| Compound | Space group | Case | Functional | Ideal shear strength (ISS) [GPa] | Shear strain at peak stress [%] |
|---|---|---|---|---|---|
| tetragonal PdPt5Sn2 intermetallic | No. 107 | plane: (1 0 3), along: 3 0 -1 | r2SCAN meta-GGA | 3.9 | 12 |